Crystal, Space group, Case, Theory, Remark, Result
V2RhPt, Cmmm, -, HSE06, -, density of states within about 0.4 eV of the Fermi energy 0.645 states/eV per atom
Rb2NaNbOF5, I4mm, -, r2SCAN+D3(BJ), "doubtful: the average over energy may be far from the value at the Fermi level itself, and can even change the other way", density of states within about 0.4 eV of the Fermi energy 0.280 states/eV per atom
Ca2CoSn8, P4/mmm, -, PBEsol, -, density of states within about 0.4 eV of the Fermi energy 0.448 states/eV per atom
Zr2NiSi3, Fmmm, "point defect V_Zr^{0} (next to 2 Ni and 10 Si), 24-site supercell", MS-PBEl, -, density of states within about 0.4 eV of the Fermi energy 0.362 states/eV per atom
Hf3C, P6322, -, LDA, -, density of states within about 0.4 eV of the Fermi energy 0.888 states/eV per atom
NiPtS2, I4122, -, TASK, -, density of states within about 0.4 eV of the Fermi energy 0.359 states/eV per atom
V3CoGaSe8, R3m, "point defect v_Se^{0} (next to 1 Ga and 3 V), 26-site supercell", r2SCAN, -, density of states within about 0.4 eV of the Fermi energy 0.300 states/eV per atom; spin polarization near the Fermi level 74.21 %; net spin magnetization integrated over the cell 10 μ_B; largest atomic spin magnetic moment 1.785 μ_B
BaNi2Si, P63/mmc, "neutral Si vacancy, 32-atom cell", r2SCAN, -, density of states within about 0.4 eV of the Fermi energy 0.659 states/eV per atom
Sr2Pt4Ga3Sb, P-4m2, "point defect V_Pt^{0} (site 1 of 3), 30-site supercell", r2SCAN+rVV10, -, density of states within about 0.4 eV of the Fermi energy 0.372 states/eV per atom
Ti4ZnN2, Cmcm, "point defect V_Ti^{0} (3-fold site), 42-site supercell", HSE06, -, density of states within about 0.4 eV of the Fermi energy 0.345 states/eV per atom
Sc8C5, C2/m, "point defect V_Sc^{0} (site 3 of 3), 26-site supercell", r2SCAN, -, density of states within about 0.4 eV of the Fermi energy 0.360 states/eV per atom
WCoNi2, I-4m2, -, HSE06, -, density of states within about 0.4 eV of the Fermi energy 0.432 states/eV per atom
TaRu5Al4, P4/mmm, "point defect Cu_Ru (next to 4 Al, 6 Ru and 4 Ta), 1 out of 20", r2SCAN, -, density of states within about 0.4 eV of the Fermi energy 0.505 states/eV per atom
Sc4NiCu2Ga, R-3m, -, PBEsol, -, density of states within about 0.4 eV of the Fermi energy 0.724 states/eV per atom
Cr3Ir, Pm-3n, -, r2SCAN+rVV10, -, density of states within about 0.4 eV of the Fermi energy 1.288 states/eV per atom
Rh8Pt3, C2/m, "point defect V_Rh^{0} (site 1 of 4), 33-site supercell", MS1, -, density of states within about 0.4 eV of the Fermi energy 1.316 states/eV per atom